Simulation summary

Formula & Space group & Case & Method & Remark & Result \\
\hline
Al(acac)Cl2* on Al-terminated NiAl(100) & - & acac: acetylacetonate & rev-vdW-DF2 & an adsorbate has partly split & change in zero-point vibrational energy (ZPVE) upon adsorption -0.04 eV; total net Bader charge summed over the adsorbate atoms -2.44 e; adsorption-induced work function change at a coverage of one adsorbate per 1.49 nm² 0.20 eV; highest adsorbate normal-mode frequency (harmonic approximation) 3057 cm⁻¹ \\
RhAl & Pm-3m & Ga migration by the vacancy mechanism, on Al's site, paired with a vacancy of Al & PBEsol on r2SCAN geometries & the same calculation in r2SCAN missed its lab check & activation energy of diffusion at a fixed vacancy concentration 2.04 eV \\
hydroxylated rutile SnO2(110) with 4.7 terminal and 4.7 bridging OH groups per nm² & - & reaction O-ZnMe* + H2O → O-Zn(OH)* + CH4 (co-reactant's ligand exchange; following O-H* + ZnMe2 → O-ZnMe* + CH4; the grafted Zn is bonded to one O and one OH of the surface), surface supercell of 1.29 nm² & r2SCAN+rVV10 & not checked against measurements; sensitive to the slab's thickness & energy of adsorption before reaction, with negative values for bound states -0.91 eV; ΔE_rxn from the separated reactants to the separated products, at the most favourable site found -0.52 eV \\
gaseous OBr2 & - & name: oxygen dibromide & G0W0@ωB97X-D3(BJ)//ωB97X-D3(BJ) & - & vertical ionization energy from occupied level 1 (counted from the HOMO, degenerate levels as one) 10.3 eV; vertical ionization energy from occupied level 2 (counted from the HOMO, degenerate levels as one) 11.2 eV; vertical ionization energy from occupied level 3 (counted from the HOMO, degenerate levels as one) 11.5 eV; vertical ionization energy from occupied level 4 (counted from the HOMO, degenerate levels as one) 11.7 eV; vertical ionization energy from occupied level 5 (counted from the HOMO, degenerate levels as one) 14.8 eV; vertical ionization energy from occupied level 6 (counted from the HOMO, degenerate levels as one) 15.2 eV \\
heavily tin-doped GaAs (F-43m, 1.4×10²¹ dopant atoms/cm³ on 6.25% of the arsenic sites) & - & non-SOC calculation, ordered array of neutral impurities, host at its undoped r2SCAN lattice constants & TASK on r2SCAN geometries & not checked against measurements & doping-induced shift of the lowest sublevel of the split valence band edge -0.718 eV; SW of the lowest VBM sublevel 18 %; energy shift upon doping of the second-lowest component of the split valence band maximum 0.397 eV; spectral weight of the second-lowest sublevel of the split valence band edge 80 % \\
Pt-Al compound PtAl2 & Fm-3m & fluorite-type structure, at 4 GPa hydrostatic pressure, shear on (001) along [110] with other stresses relaxed, stress and strain relative to the pressurized state & r2SCAN meta-GGA & past the first instability in r2SCAN & change in volume when sheared to 10.5% strain -0.2 %; change in volume when sheared to 14% strain -0.4 %; change in volume when sheared to 17.5% strain -0.7 %; change in volume when sheared to 21% strain -1.2 %; change in volume when sheared to 24.5% strain -1.7 %; change in volume when sheared to 28% strain -2.5 % \\
amorphous InGaZnO4 cooled from the melt at 3 K/ps & - & O atom (bonded to 2 In and 1 Ga; 3.00 Å from the defect) at an O vacancy holding one H (charge +1; as H on metal; the missing O was bonded to 2 In and 2 Zn; nearest metals Zn at 1.9 Å, In at 2.0 Å, Zn at 2.3 Å, In at 2.4 Å and Ga at 3.4 Å) & r2SCAN meta-GGA & not checked against measurements; a learned potential made the glass; without the cell's charged background, about 0.2 eV higher per unit of positive charge; with the core hole its sign may differ & initial-state chemical shift of the O 1s binding energy from its mean in the defect-free film 0.31 eV; O 1s binding energy shift in the initial-state approximation, relative to the same atom without the defect 0.25 eV \\
gallium nitride (GaN) & - & gallium-site boron adjacent to gallium-site iron, charge -1, spin 2, about C1 symmetry, nucleus: N with 3 Ga at 1.91 Å and 1 Fe at 2.06 Å, 2.06 Å from the atom with the most spin & r2SCAN on HSE06 geometries & in a test radical the isotropic part was over 25% off the all-electron value & isotropic part of the nitrogen-14 hyperfine tensor 4.44 MHz; ¹⁴N dipolar HFCC A_dip (A∥ = A_iso + 2A_dip) 0.69 MHz \\
reaction Zr(N(CH3)2)3(Cp)* → Zr(CH3NCH2)(N(CH3)2)2(Cp)* + H* on Si-terminated ZrSi2(021) (axes c < a < b) & - & - & harmonic transition-state theory on RPBE//rev-vdW-DF2 & no saddle was found on the path & base-10 logarithm of the per-site reverse rate constant in s⁻¹ at 300 °C and unit coverages 5.4; log10 γ at 300 °C, γ = reaction probability per gas-surface collision -21.0 \\
Mg replacing Si at the CoSi2(111)/graphene-bilayer coincidence interface (Si-terminated CoSi2) & - & 1.10 nm² per solute atom, 3:7 coincidence of surface unit cells, 10.9° in-plane rotation, strain in graphene of 0.1% and 0.1% & rev-vdW-DF2 & the same calculation in r2SCAN missed its lab check; an idealized interface, with no sites tried inside the graphene & solute-induced change in the work of separation per solute atom in the Rice-Wang model, solute on the CoSi2 side after fracture (negative = embrittling) 0.12 eV \\
alpha-Al2O3 & - & aluminum-site carbon adjacent to aluminum-site yttrium, charge +2, spin 1/2, about C1 symmetry, nucleus: O with 2 Al at 1.76 to 1.81 Å and 1 Y at 2.02 Å, 2.39 Å from the atom with the most spin & HSE06 hybrid DFT & - & p-projected spin magnetization within the atom's PAW sphere 0.059 electrons \\
HfO2/SiO2 on strained Si0.75Ge0.25(001) with the in-plane lattice constant of Si & - & Hf atom (bonded to 7 O at 2.07 to 2.30 Å; 4.0 Å into the amorphous HfO2 from the SiO2/HfO2 interface nearest the channel's upper face) in a stack & r2SCAN ΔSCF on HSE06 geometries & atoms' shifts narrowly missed their lab check; one small model of the interface; the alloy is an ordered stand-in; a final state kept from drawing electrons into an empty level; the frozen core made Hf's shifts 21% too large in test molecules & ΔBE(Hf 4f) vs. the amorphous HfO2 interior mean 0.07 eV \\